Computed values

NaBaIn₂GaP₄ (space group No. 111); LDA (VWN) (remark: doubtful: it includes the strain energy of another functional's geometry); energy of mixing from NaBaIn3P4 and NaBaGa3P4 in the P-43m structure: -14.87 meV/atom